First-principles data

rhombohedral CuAlO₂ (R-3m, No. 166) by optB88-vdW (remark: doubtful: it includes the strain energy of another functional's geometry) -> energy of formation -2.09 eV per atom
monoclinic Ti₄IrNi₃Si₄ (Pm, No. 6) by r²SCAN+rVV10 (remark: doubtful: it includes the strain energy of another functional's geometry) -> energy of formation -0.92 eV per atom
CuCo2 (C2/m) by DFT (PBEsol) -> energy of formation 0.10 eV per atom
rhombohedral Ge₂BiSbTe₅ (R3m, No. 160) by DFT-LDA -> energy of formation -0.12 eV per atom
monoclinic GePdNi₂Si₄ (Pm, No. 6) by DFT (PBE) -> energy of formation -0.17 eV per atom
YPb2NbO6 (P4/mmm) by r2SCAN meta-GGA -> energy of formation -2.38 eV per atom
orthorhombic CaSrSn₂O₆ (Amm2, No. 38) by DFT (PBEsol) -> energy of formation -2.26 eV per atom
monoclinic CoAuAg₆In₄ (Cm, No. 8) by PET-OMat-S (machine-learned potential) -> energy of formation 0.02 eV per atom
cubic La₂PtTiS₆ (Fm-3m, No. 225) by DFT (PBEsol) -> energy of formation -1.26 eV per atom
monoclinic Pt₃S₂Se₄ (C2/m, No. 12), C2/m order with 44% unlike pairs by optB88-vdW (remark: doubtful: it includes the strain energy of another functional's geometry) -> energy of formation -0.39 eV per atom
orthorhombic HfZr₂TaSi₄ (Pmmm, No. 47) by DFT (PBE) (remark: doubtful: it includes the strain energy of another functional's geometry) -> energy of formation -0.44 eV per atom
tetragonal CsYCdN₂ (P-4m2, No. 115) by DFT (PBEsol) -> energy of formation -0.43 eV per atom
cubic NiPt₂ (Fm-3m, No. 225) by DFT (PBEsol) -> energy of formation 0.28 eV per atom
trigonal Ti₂Nb₃CrN₆ (P3m1, No. 156) by PET-OMat-S (machine-learned potential) -> energy of formation -1.13 eV per atom
monoclinic Sc₃Y₂AlN₆ (Cm, No. 8) by DFT (PBE) (remark: doubtful: it includes the strain energy of another functional's geometry) -> energy of formation -1.81 eV per atom
trigonal ordered MoS₀.₅Se₁.₅ (P3m1, No. 156) by PBE+D3(BJ) -> energy of formation -0.75 eV per atom